DFT results

With HSE, we obtain for SrSnTeO₆ (#149) a theoretical direct gap E_g,dir of 4.726 eV. Calculations on TaIrSi (#216) with HSE yield a theoretical direct gap E_g,dir of 2.272 eV, a hole effective mass m_h* harmonically averaged over directions of 0.638 m_e, a Voigt–Reuss–Hill shear modulus of 101.6 GPa, a Young's modulus E in the Hill approximation of 266.8 GPa, an elastic tensor component C11 of 337.5 GPa and an elastic tensor component C12 of 187.2 GPa.